Crystal	Functional	Remark	Result
Se₀.₅₅Ge₀.₃Ga₀.₁₅ glass	r2SCAN+rVV10	a learned potential made the glass	isochoric specific heat capacity from harmonic phonons at 100 K 0.227 J g⁻¹ K⁻¹; isochoric specific heat capacity from harmonic phonons at 150 K 0.273 J g⁻¹ K⁻¹; isochoric specific heat capacity from harmonic phonons at 200 K 0.295 J g⁻¹ K⁻¹; isochoric specific heat capacity from harmonic phonons at 250 K 0.306 J g⁻¹ K⁻¹; isochoric specific heat capacity from harmonic phonons at room temperature 0.313 J g⁻¹ K⁻¹; isochoric specific heat capacity from harmonic phonons at 400 K 0.320 J g⁻¹ K⁻¹
Ti₀.₅₆Ta₀.₁₈Si₀.₁₄Zr₀.₁₂ glass	r2SCAN	a learned potential made the glass; some cells are partly ordered	isochoric specific heat capacity from harmonic phonons at 100 K 0.195 J g⁻¹ K⁻¹; isochoric specific heat capacity from harmonic phonons at 150 K 0.254 J g⁻¹ K⁻¹; isochoric specific heat capacity from harmonic phonons at 200 K 0.284 J g⁻¹ K⁻¹; isochoric specific heat capacity from harmonic phonons at 250 K 0.301 J g⁻¹ K⁻¹; isochoric specific heat capacity from harmonic phonons at room temperature 0.311 J g⁻¹ K⁻¹; isochoric specific heat capacity from harmonic phonons at 400 K 0.321 J g⁻¹ K⁻¹
amorphous Ge15In15Te70	r2SCAN+rVV10	a learned potential made the glass	isochoric specific heat capacity from harmonic phonons at 500 K 0.210 J g⁻¹ K⁻¹; isochoric specific heat capacity from harmonic phonons at 600 K 0.211 J g⁻¹ K⁻¹
amorphous Ge13Se87	r2SCAN+rVV10	a learned potential made the glass	isochoric specific heat capacity from harmonic phonons at 100 K 0.224 J g⁻¹ K⁻¹; isochoric specific heat capacity from harmonic phonons at 150 K 0.265 J g⁻¹ K⁻¹; isochoric specific heat capacity from harmonic phonons at 200 K 0.285 J g⁻¹ K⁻¹; isochoric specific heat capacity from harmonic phonons at 250 K 0.296 J g⁻¹ K⁻¹; isochoric specific heat capacity from harmonic phonons at room temperature 0.303 J g⁻¹ K⁻¹; isochoric specific heat capacity from harmonic phonons at 400 K 0.310 J g⁻¹ K⁻¹
InSnOx glass (In:Sn = 80:20)	r2SCAN+rVV10	a learned potential made the glass	isochoric specific heat capacity from harmonic phonons at 500 K 0.417 J g⁻¹ K⁻¹; isochoric specific heat capacity from harmonic phonons at 600 K 0.429 J g⁻¹ K⁻¹
amorphous Co71B23Ta6	r2SCAN	a learned potential made the glass	isochoric specific heat capacity from harmonic phonons at 500 K 0.424 J g⁻¹ K⁻¹; isochoric specific heat capacity from harmonic phonons at 600 K 0.432 J g⁻¹ K⁻¹
Se₀.₇₉Ga₀.₁₃In₀.₀₈ glass	r2SCAN+rVV10	a learned potential made the glass	isochoric specific heat capacity from harmonic phonons at 100 K 0.221 J g⁻¹ K⁻¹; isochoric specific heat capacity from harmonic phonons at 150 K 0.261 J g⁻¹ K⁻¹; isochoric specific heat capacity from harmonic phonons at 200 K 0.280 J g⁻¹ K⁻¹; isochoric specific heat capacity from harmonic phonons at 250 K 0.289 J g⁻¹ K⁻¹; isochoric specific heat capacity from harmonic phonons at room temperature 0.295 J g⁻¹ K⁻¹; isochoric specific heat capacity from harmonic phonons at 400 K 0.301 J g⁻¹ K⁻¹
amorphous Si76La24 oxynitride with 48% N	r2SCAN+rVV10	a learned potential made the glass	isochoric specific heat capacity from harmonic phonons at 100 K 0.182 J g⁻¹ K⁻¹; isochoric specific heat capacity from harmonic phonons at 150 K 0.284 J g⁻¹ K⁻¹; isochoric specific heat capacity from harmonic phonons at 200 K 0.372 J g⁻¹ K⁻¹; isochoric specific heat capacity from harmonic phonons at 250 K 0.445 J g⁻¹ K⁻¹; isochoric specific heat capacity from harmonic phonons at room temperature 0.506 J g⁻¹ K⁻¹; isochoric specific heat capacity from harmonic phonons at 400 K 0.596 J g⁻¹ K⁻¹
La₀.₄₉Hf₀.₂₃Zr₀.₁₆Sc₀.₁₂O₁.₇ glass	r2SCAN+rVV10	a learned potential made the glass	isochoric specific heat capacity from harmonic phonons at 100 K 0.158 J g⁻¹ K⁻¹; isochoric specific heat capacity from harmonic phonons at 150 K 0.231 J g⁻¹ K⁻¹; isochoric specific heat capacity from harmonic phonons at 200 K 0.284 J g⁻¹ K⁻¹; isochoric specific heat capacity from harmonic phonons at 250 K 0.321 J g⁻¹ K⁻¹; isochoric specific heat capacity from harmonic phonons at room temperature 0.347 J g⁻¹ K⁻¹; isochoric specific heat capacity from harmonic phonons at 400 K 0.378 J g⁻¹ K⁻¹
amorphous Ge29Sb18Se53	r2SCAN+rVV10	a learned potential made the glass	isochoric specific heat capacity from harmonic phonons at 500 K 0.289 J g⁻¹ K⁻¹; isochoric specific heat capacity from harmonic phonons at 600 K 0.291 J g⁻¹ K⁻¹
amorphous Co50Fe21Ti17Nb12	r2SCAN	a learned potential made the glass; some cells are partly ordered	isochoric specific heat capacity from harmonic phonons at 100 K 0.238 J g⁻¹ K⁻¹; isochoric specific heat capacity from harmonic phonons at 150 K 0.315 J g⁻¹ K⁻¹; isochoric specific heat capacity from harmonic phonons at 200 K 0.352 J g⁻¹ K⁻¹; isochoric specific heat capacity from harmonic phonons at 250 K 0.372 J g⁻¹ K⁻¹; isochoric specific heat capacity from harmonic phonons at room temperature 0.384 J g⁻¹ K⁻¹; isochoric specific heat capacity from harmonic phonons at 400 K 0.396 J g⁻¹ K⁻¹
boron-carbon-nitrogen-hydrogen glass (40 at.% B, 26 at.% C, 29 at.% N and 5 at.% H, density 2.965 g/cm³)	r2SCAN+rVV10	a learned potential made the glass; the glass is under strong stress	isochoric specific heat capacity from harmonic phonons at 100 K 0.0962 J g⁻¹ K⁻¹; isochoric specific heat capacity from harmonic phonons at 150 K 0.241 J g⁻¹ K⁻¹; isochoric specific heat capacity from harmonic phonons at 200 K 0.422 J g⁻¹ K⁻¹; isochoric specific heat capacity from harmonic phonons at 250 K 0.612 J g⁻¹ K⁻¹; isochoric specific heat capacity from harmonic phonons at room temperature 0.797 J g⁻¹ K⁻¹; isochoric specific heat capacity from harmonic phonons at 400 K 1.11 J g⁻¹ K⁻¹
Al₀.₃₈Hf₀.₃₂Sc₀.₁₆Ta₀.₁₄O₁.₈ glass	r2SCAN+rVV10	a learned potential made the glass	isochoric specific heat capacity from harmonic phonons at 100 K 0.143 J g⁻¹ K⁻¹; isochoric specific heat capacity from harmonic phonons at 150 K 0.225 J g⁻¹ K⁻¹; isochoric specific heat capacity from harmonic phonons at 200 K 0.293 J g⁻¹ K⁻¹; isochoric specific heat capacity from harmonic phonons at 250 K 0.346 J g⁻¹ K⁻¹; isochoric specific heat capacity from harmonic phonons at room temperature 0.386 J g⁻¹ K⁻¹; isochoric specific heat capacity from harmonic phonons at 400 K 0.439 J g⁻¹ K⁻¹
Fe₀.₅₄Co₀.₃₄Ta₀.₁₂ glass	r2SCAN	a learned potential made the glass	isochoric specific heat capacity from harmonic phonons at 500 K 0.337 J g⁻¹ K⁻¹; isochoric specific heat capacity from harmonic phonons at 600 K 0.340 J g⁻¹ K⁻¹
silicon-carbon-hydrogen glass (13 at.% Si, 73 at.% C and 14 at.% H, density 2.051 g/cm³)	r2SCAN+rVV10	a learned potential made the glass	isochoric specific heat capacity from harmonic phonons at 500 K 1.24 J g⁻¹ K⁻¹; isochoric specific heat capacity from harmonic phonons at 600 K 1.39 J g⁻¹ K⁻¹
Ti₀.₄La₀.₃₄Al₀.₂₆O₁.₇ glass	r2SCAN+rVV10	a learned potential made the glass	isochoric specific heat capacity from harmonic phonons at 100 K 0.201 J g⁻¹ K⁻¹; isochoric specific heat capacity from harmonic phonons at 150 K 0.305 J g⁻¹ K⁻¹; isochoric specific heat capacity from harmonic phonons at 200 K 0.387 J g⁻¹ K⁻¹; isochoric specific heat capacity from harmonic phonons at 250 K 0.449 J g⁻¹ K⁻¹; isochoric specific heat capacity from harmonic phonons at room temperature 0.495 J g⁻¹ K⁻¹; isochoric specific heat capacity from harmonic phonons at 400 K 0.556 J g⁻¹ K⁻¹
amorphous Hf51Ti35Zr14 oxide	r2SCAN+rVV10	a learned potential made the glass	isochoric specific heat capacity from harmonic phonons at 100 K 0.143 J g⁻¹ K⁻¹; isochoric specific heat capacity from harmonic phonons at 150 K 0.221 J g⁻¹ K⁻¹; isochoric specific heat capacity from harmonic phonons at 200 K 0.284 J g⁻¹ K⁻¹; isochoric specific heat capacity from harmonic phonons at 250 K 0.331 J g⁻¹ K⁻¹; isochoric specific heat capacity from harmonic phonons at room temperature 0.365 J g⁻¹ K⁻¹; isochoric specific heat capacity from harmonic phonons at 400 K 0.410 J g⁻¹ K⁻¹
amorphous Ge48Si16S36	r2SCAN+rVV10	a learned potential made the glass	isochoric specific heat capacity from harmonic phonons at 500 K 0.467 J g⁻¹ K⁻¹; isochoric specific heat capacity from harmonic phonons at 600 K 0.474 J g⁻¹ K⁻¹
Si-C glass (36 at.% C, balance Si, density 2.618 g/cm³)	r2SCAN+rVV10	a learned potential made the glass	isochoric specific heat capacity from harmonic phonons at 100 K 0.213 J g⁻¹ K⁻¹; isochoric specific heat capacity from harmonic phonons at 150 K 0.388 J g⁻¹ K⁻¹; isochoric specific heat capacity from harmonic phonons at 200 K 0.538 J g⁻¹ K⁻¹; isochoric specific heat capacity from harmonic phonons at 250 K 0.657 J g⁻¹ K⁻¹; isochoric specific heat capacity from harmonic phonons at room temperature 0.749 J g⁻¹ K⁻¹; isochoric specific heat capacity from harmonic phonons at 400 K 0.873 J g⁻¹ K⁻¹
In₀.₆₁Si₀.₂₈Sn₀.₁₁O₁.₇ glass	r2SCAN+rVV10	a learned potential made the glass	isochoric specific heat capacity from harmonic phonons at 500 K 0.495 J g⁻¹ K⁻¹; isochoric specific heat capacity from harmonic phonons at 600 K 0.515 J g⁻¹ K⁻¹
Zr₀.₅₃Ta₀.₄₇O₂.₂₃ glass	r2SCAN+rVV10	a learned potential made the glass	isochoric specific heat capacity from harmonic phonons at 100 K 0.147 J g⁻¹ K⁻¹; isochoric specific heat capacity from harmonic phonons at 150 K 0.222 J g⁻¹ K⁻¹; isochoric specific heat capacity from harmonic phonons at 200 K 0.281 J g⁻¹ K⁻¹; isochoric specific heat capacity from harmonic phonons at 250 K 0.324 J g⁻¹ K⁻¹; isochoric specific heat capacity from harmonic phonons at room temperature 0.357 J g⁻¹ K⁻¹; isochoric specific heat capacity from harmonic phonons at 400 K 0.399 J g⁻¹ K⁻¹
B₀.₆₃Si₀.₂Mg₀.₁₇O₁.₅₂ glass	r2SCAN+rVV10	a learned potential made the glass	isochoric specific heat capacity from harmonic phonons at 100 K 0.311 J g⁻¹ K⁻¹; isochoric specific heat capacity from harmonic phonons at 150 K 0.473 J g⁻¹ K⁻¹; isochoric specific heat capacity from harmonic phonons at 200 K 0.616 J g⁻¹ K⁻¹; isochoric specific heat capacity from harmonic phonons at 250 K 0.741 J g⁻¹ K⁻¹; isochoric specific heat capacity from harmonic phonons at room temperature 0.848 J g⁻¹ K⁻¹; isochoric specific heat capacity from harmonic phonons at 400 K 1.02 J g⁻¹ K⁻¹
Hf₀.₈₇Lu₀.₁₃O₁.₉₄ glass	r2SCAN+rVV10	a learned potential made the glass	isochoric specific heat capacity from harmonic phonons at 500 K 0.314 J g⁻¹ K⁻¹; isochoric specific heat capacity from harmonic phonons at 600 K 0.324 J g⁻¹ K⁻¹
amorphous In45Zn32Ge23 oxide	r2SCAN+rVV10	a learned potential made the glass	isochoric specific heat capacity from harmonic phonons at 100 K 0.194 J g⁻¹ K⁻¹; isochoric specific heat capacity from harmonic phonons at 150 K 0.277 J g⁻¹ K⁻¹; isochoric specific heat capacity from harmonic phonons at 200 K 0.340 J g⁻¹ K⁻¹; isochoric specific heat capacity from harmonic phonons at 250 K 0.386 J g⁻¹ K⁻¹; isochoric specific heat capacity from harmonic phonons at room temperature 0.421 J g⁻¹ K⁻¹; isochoric specific heat capacity from harmonic phonons at 400 K 0.464 J g⁻¹ K⁻¹